Simulation summary

- orthorhombic CuSiO<sub>3</sub> (copper metasilicate) (Pmma, orthorhombic), +1.5% [010] uniaxial strain: PBEsol+SOC (remark: not the ground state) maximum spin magnetic moment on a single atom 0.636 μB, magnitude of the largest atomic orbital magnetic moment 0.066 μB
- cubic BaSrCrTaO<sub>6</sub> (F-43m, cubic), P = 2 GPa: DFT (PBEsol) (remark: not the ground state) maximum spin magnetic moment on a single atom 2.380 μB